orthorhombic SnTeSe (space group Pmn2₁)
functional: DFT (PBEsol)
energy of formation: -0.15 eV per atom

hexagonal TiNbWN₃ (space group P6̄)
functional: r2SCAN meta-GGA
energy of formation: -1.24 eV per atom

orthorhombic Sr₂NiAu₃Zn₄ (space group Amm2)
functional: HSE06 hybrid DFT
energy of formation: -0.41 eV per atom

rhombohedral SnZnS₂ (space group R3m)
functional: DFT-LDA
energy of formation: -0.54 eV per atom

rhombohedral Mg₂Sn₃ (space group R3̄m)
functional: HSE06 hybrid DFT
energy of formation: -0.01 eV per atom

rhombohedral MgCrF₆ (space group R3̄)
functional: HSE06 hybrid DFT
energy of formation: -3.03 eV per atom

orthorhombic AlWO₄ (space group Cmmm)
functional: mBEEF
remark: doubtful: it includes the strain energy of another functional's geometry
energy of formation: -2.61 eV per atom

tetragonal AgLa₂Y (space group P4/mmm)
functional: DFT-LDA
energy of formation: -0.04 eV per atom